{"compound": "MgTiCu4In2", "space_group": "P4/mmm", "system": "Sc substituting for Ti, 1 in 4", "method": "PBEsol", "substitution energy [eV]": -0.6}
{"compound": "ordered Mg0.5Zn0.5Zr2", "space_group": "No. 123", "method": "PBEsol", "K0 [GPa]": 75}
{"compound": "Bi2O2Te", "space_group": "I4/mmm", "method": "HSE06", "theoretical energy gap [eV]": 0.3}
{"compound": "TiNiSi-type YPdAl", "system": "neutral interstitial aluminum, 24-atom cell, chemical potentials of the pure elements", "method": "r2SCAN", "E_form [eV]": 2.1}
{"compound": "Ti3Co2Cu", "space_group": "No. 164", "system": "(10-10) slab, 3.6 Å thick", "method": "r2SCAN", "remark": "doubtful", "surface energy σ [J/m²]": 2.4}
{"compound": "ordered AgTe0.5S1.5", "space_group": "No. 9", "system": "(0 1 0) slab, 11.4 Å thick", "method": "r2SCAN", "theoretical lowest direct bandgap [eV]": 1.892}
{"compound": "As4Se3O4", "space_group": "Amm2", "method": "LDA", "theoretical energy gap [eV]": 0.0}
{"compound": "Ag3SeF2", "space_group": "No. 71", "system": "(0 1 0) slab, 5.2 Å thick", "method": "SevenNet-0 (machine-learned potential)", "surface energy σ [J/m²]": 0.3}
{"compound": "ZnAs2", "space_group": "P21/c", "system": "(001) surface, 3.9 Å film", "method": "HSE06", "ionisation energy [eV]": 5.5}
{"compound": "LuAgTe2", "space_group": "P-421m", "system": "(100) surface, 3.4 Å film", "method": "PET-OMAD-S+D3(BJ) (machine-learned potential)", "surface energy σ [J/m²]": 0.9}
{"compound": "Mg7Au", "space_group": "Fm-3m", "system": "neutral O interstitial, 64-atom cell, Au-rich", "method": "MACE-MPA-0 (machine-learned potential)", "E_form [eV]": -4.8}
{"compound": "Y2VIr3", "space_group": "No. 166", "system": "tungsten-on-vanadium substitution, 1 out of 4", "method": "HSE06", "average DOS within approximately ±0.4 eV of the Fermi level [states/eV per atom]": 0.435}
{"compound": "NbS2H", "space_group": "No. 160", "system": "2D slab, 3 ML", "method": "HSE06+D3", "theoretical lowest direct bandgap [eV]": 2.886}
{"compound": "scandium monosulphide", "space_group": "No. 194", "system": "(11-20) slab, 7.2 Å thick", "method": "HSE06", "average DOS within approximately ±0.4 eV of the Fermi level [states/eV per atom]": 0.481}
{"compound": "MgAl2Se4", "space_group": "No. 82", "system": "arsenic-on-selenium substitution, 1 out of 20", "method": "HSE06", "remark": "doubtful", "theoretical maximum bandgap in the neighbourhood of the Fermi energy [eV]": 1.874}
{"compound": "MgPb2SSe2", "space_group": "Imm2", "system": "(010) surface, 5.9 Å film", "method": "rSCAN", "remark": "doubtful: it includes the strain energy of another functional's geometry", "surface energy σ [J/m²]": 0.1}